Calculations on fluorine at the oxygen position in non-crystalline aluminum-nitrogen-oxygen (42.9 at.% Al, 14.3 at.% N and 42.9 at.% O) (mean over sites) with HSE06 (remark: this method failed its lab check in oxides; a learned potential made the glass; only 2 of 6 sites gave a value) yield a U_eff (q = 0) of -0.82 eV.